Simulation summary

crystal & space group & theory & cohesive energy E_coh from diffusion quantum Monte Carlo [eV per atom] \\
\hline
tetragonal lithium strontium chloride Li₂SrCl₄ & I4̄2d & diffusion Monte Carlo on cohesion (with LDA's fixed nodes) & 3.861 \\